DFT results

compound, case, method, remark, "C 1s binding energy (referenced to the vacuum level of the adsorbate-free surface, calibrated to one measured line) [eV]"
"hydroxylated monoclinic HfO2(-111), with 2.3 terminal OH and 2.3 bridging OH per nm²", "C atom (in C8H10O2Ru; bonded to 3 C and Ru; one of 2 alike) of the adsorbed product of the step Ru(dmbd)(CO)3 → Ru(dmbd)(CO)2* + CO (dmbd = 2,3-dimethylbutadiene), coverage 0.76 per nm²", r2SCAN ΔSCF on r2SCAN+rVV10 geometries, "its lab check passed, but had no case like this; the product may have lower forms", 289.92
"hydroxylated anatase TiO2(001), with 4.7 terminal OH per nm²", "C atom (bonded to 2 H and 2 C) of intact adsorbed Si(nPr)(OMe)3, coverage 0.78 per nm²", r2SCAN ΔSCF on r2SCAN+rVV10 geometries, "its lab check passed, but had no case like this; the real surface's full reconstruction is left out", 290.01